| crystal | case | method | remark | result |
|---|---|---|---|---|
| an N vacancy near the interface of Si3N4 on the polar faces of Al0.25Ga0.75N | 1.4 Å into the Al0.25Ga0.75N from interface 1, the metal face, (0001), of Al0.25Ga0.75N against Si3N4, at a site bonded to 4 Ga | r²SCAN | one site in one model; the same calculation in HSE06 missed its lab check | +3/+1 trap level above the Al0.25Ga0.75N valence band edge 0.09 eV; +1/0 trap level above the Al0.25Ga0.75N valence band edge 2.60 eV; 0/-1 trap level above the Al0.25Ga0.75N valence band edge 2.90 eV |
| O_i near the Al2O3/Al0.25Ga0.75N(0001) interface | depth 3.8 Å in a-Al2O3 from interface 1 (Ga-face Al0.25Ga0.75N (0001) against Al2O3), coordinated by 2 Al and 1 O at q = 0, by 3 Al at q = -2 | r²SCAN | one site in one model; a metastable level in HSE06; the same calculation in HSE06 missed its lab check | 0/-1 trap level above the Al0.25Ga0.75N valence band edge 0.90 eV; -1/-2 trap level above the Al0.25Ga0.75N valence band edge 0.91 eV |